gaseous TiHF3 | PBE0-D3(BJ) | Ti-H bond length (central atom to ligand) 1.673 Å | Ti-F bond length (central atom to ligand) 1.740 Å | partial charge on the central Ti from IAO population analysis 1.61 e | Bader charge of the central Ti atom 2.30 e
α-cristobalite SiO2(101) with 4.9 OCH3 per nm², band of the Si-O stretch of O bonded to C and Si (mixed with the motion of the slab's own bonds; O-C stretch of CH3 bonded to O; 8 modes per cell), 1.6 nm² cell | r²SCAN+rVV10 (remark: not checked against measurements; less sure, as it couples to atoms that were held) | infrared intensity per cell for polarization perpendicular to the surface 180 km/mol
layered hexagonal (held flat) AlN with Gd on 8.33% of the cation sites, clamped to the wurtzite phase's (0001) plane at +3% biaxial strain, one quasi-random Al44Gd4N48 cell | LDA (remark: not checked against measurements) | relative energy (wurtzite film = 0) 190.4 meV per formula unit
AlCl3 adsorbed on fluorinated wurtzite ZnO(0001), with 5.6 bridging F per nm², undissociated, 0.92 molecules/nm² | rev-vdW-DF2//r²SCAN+rVV10 (remark: not checked against measurements; partly dissociated, with a bond stretched by over 18%; the slab has an unscreened polarization field; counts from the monomer, though the vapour can be largely dimers; at best metastable, as a reacted form is lower in r2SCAN+rVV10; a bond of the surface opens) | adsorption energy (negative if bound) -3.25 eV
gas-phase reaction AsH2(tBu) → AsH3 + Me2C=CH2 | ωB97M(2)//PBE0-D3(BJ) (remark: not checked against measurements) | ΔH_298K for the reaction 85.5 kJ/mol
Al2O3 on Si(001), O atom (bonded to 1 Si at 1.61 Å and 1 Al at 1.69 Å with an angle of 145°; 0.5 Å into the amorphous Al2O3 from the interface) in a stack | HSE06 ΔSCF (remark: atoms' shifts narrowly missed their lab check; one small model of the interface) | O 1s CLS vs. mean BE inside a-Al2O3 -0.83 eV
diamond-cubic Ge (Fd-3m), Al on Ge's site next to interstitial F, at the measured lattice, charge 0, atom: F with 1 Al at 1.74 Å and 1 Ge at 1.90 Å, part of the defect | r²SCAN ΔSCF (remark: such values missed their lab check, which had only other elements; one k-point can split like atoms by about 0.3 eV) | F 1s core-level binding energy shift relative to interstitial F in charge state -1 4.16 eV | F 1s initial-state CLS vs. F_i (q = -1) 3.31 eV | final-state component of the F 1s CLS (vs. F_i with q = -1) 0.85 eV
OH-functionalized Si(100)-(2×1) with one OH/H pair on each dimer, identically oriented throughout the row, reaction O-H* + AlMe3 → O-AlMe2* + CH4 (first ligand exchange), computational cell spanning 1.18 nm^2 | r²SCAN+rVV10 (remark: its k-points omit Γ, so the gap may be too wide) | E_HOMO − E_vac of the slab before the reaction step -4.94 eV | pre-reaction slab LUMO (vs. vacuum) -3.39 eV | top of the slab's occupied states referenced to vacuum after the step once any gaseous product has left -5.26 eV
Rh (Fm-3m), interstitial P (P_{i}), energetically favored site, phosphorus surrounded by 6 Rh, supplied by PH3 decomposition giving off H2 | RPBE on rescaled r²SCAN geometries (remark: not checked against measurements) | dissolution energy neglecting zero-point vibrations 0.66 eV | solution energy including r2SCAN zero-point energy 0.51 eV
dissociative electron attachment to gas-phase Fe(CO)2(NO)2 producing Fe(CO)(NO)2⁻ and CO | PBE0-D3(BJ)//ωB97X-D3(BJ) (remark: not checked against measurements) | thermochemical reaction threshold ΔE(0 K) -0.38 eV
MnP-type RhGe, r2SCAN-relaxed structure, b < a < c | LAK | Sharvin conductance per unit area through the (001) plane 0.438 ×10¹⁵ S/m² | Sharvin conductance per unit area through the (100) plane 0.310 ×10¹⁵ S/m² | Sharvin conductance per unit area through the (010) plane 0.775 ×10¹⁵ S/m² | Sharvin conductance per unit area through the (110) plane 0.688 ×10¹⁵ S/m² | Sharvin conductance per unit area through the (101) plane 0.356 ×10¹⁵ S/m² | Sharvin conductance per unit area through the (011) plane 0.715 ×10¹⁵ S/m²
ScSi (Cmcm), (0 2 1) slab, outer planes as cut: Si/Si/Sc/Sc at depths of 0.0/0.5/1.6/1.8 Å, axes: 4.0 × 9.9 × 3.7 Å | optB88-vdW//rev-vdW-DF2 (remark: not checked against measurements) | work function φ 5.08 eV